- the gas-phase dissociative ionization e⁻ + MoO(OH)2 → Mo(OH)2 + O⁺ + 2 e⁻: r²SCAN-D4//ωB97X-D3(BJ) (remark: not checked against measurements; a ground state's spin is unsure) thermodynamic energy threshold E_thr at 0 K 20.52 eV
- SiH(OH) + O⁺ + 2e⁻ channel in the electron ionization of gas-phase Si(O)H(OH): CCSD(T)//ωB97X-D3(BJ) (remark: not checked against measurements) thermodynamic energy threshold E_thr at 0 K 19.77 eV
- tantalum (Ta) (Im-3m), substitutional Zn atom: RPBE + defect scattering theory specific residual resistivity (dilute limit) 5.11 μΩ cm per at.%
- bare W(110), ordered monolayer of the thiol C4H10S (R-SH → RS* + ½ H2, R = butyl), 3.54 molecules per nm², 1 per cell: optB88-vdW on rev-vdW-DF2 geometries (remark: not checked against measurements) grafting energy per molecule from the vapour onto the ungrafted surface (favourable when negative) -2.71 eV
- the gas-phase reaction ReCl4 → ReCl3 + Cl: r²SCAN-D4//PBE0-D3(BJ) (remark: a ground state's spin is unsure) bond dissociation enthalpy at 298 K 331.6 kJ mol⁻¹
- Cu-Al compound CuAl (C2/m), substitutional W on the Al site, Al site, Wyckoff position 4i, nearest neighbor Cu at 2.43 Å, β = 125°: RPBE + defect scattering theory (remark: not checked against measurements) orientationally averaged specific residual resistivity (dilute limit) 40.5 μΩ cm per at.%
- the aqueous half-reaction [MoOF(OH)3]⁻ + H2O + e⁻ ⇌ [MoF(OH)5]²⁻: r²SCAN-D4/SMD//B3LYP-D4 with 12 explicit outer waters (remark: the method's mean absolute error on like measurements is 0.30 V) standard-state reduction potential referenced to SHE -1.01 V
- the gas-phase dissociation InCl(NH3) → InCl + NH3: CCSD(T)//ωB97X-D3(BJ) (remark: not checked against measurements) D_0 0.41 eV